DFT results

formula  case  functional  remark  result
an O vacancy near the interface of SiO2 on Si(001) (model 2)  5.2 Å into the amorphous SiO2 from interface 1  HSE06  one site in one model; one charge is only metastable; this method missed its lab check  (+2/0) charge transition level above the Si VBM -0.57 eV; (+1/0) charge transition level above the Si VBM -1.64 eV
P on Si's site near the interface of HfO2/SiO2 on Si(001)  2.1 Å into the Si from interface 1, the upper (001) face of Si against SiO2  HISS  one site in one model; one charge is only metastable; includes a wider rearrangement of the stack; the same calculation in HSE06 missed its lab check  (0/-1) charge transition level above the Si VBM 1.52 eV
V_O near the Si4O5N2/Si(001) interface  4.8 Å from interface 2 in a-Si4O5N2, coordinated by 2 Si  TASK  one site in one model; one charge is only metastable; the carrier is trapped on other atoms nearby; its rebonding leaves an atom further out short of a bond; not converged with the cell's size; the same calculation in HSE06 missed its lab check  (+2/+1) charge transition level above the Si VBM -0.09 eV